fluorinated (111) face of bixbyite-structured Y2O3 carrying 9.3 fluorine atoms per square nanometer, surface Y atom (bonded to 3 O and 4 F; 1.2 Å below the surface's top heavy atom; one of 5 alike)
functional: PBEsol ΔSCF on r2SCAN+rVV10 geometries
remark: its lab check passed, but had no case like this; one of several forms of this termination; less sure for a transition metal in a compound
Y 3d5/2 binding energy shift relative to the substrate peak: 1.44 eV